Calculated properties

Compound	Symmetry	Case	Functional	Remark	Top optical phonon [cm⁻¹]
Rh₁₀SnPb	C2/m, No. 12	-	r2SCAN meta-GGA	without LO-TO splitting	224
NiAu₄Ag	P4/mmm, No. 123	under +4.5% shear between [100] and [001]	r2SCAN meta-GGA	without LO-TO splitting	215
LiGaS2	I-42d	-	HSE06 hybrid DFT	without LO-TO splitting	375
C15 LaMg2	Fd-3m	-	HSE06 hybrid DFT	without LO-TO splitting	291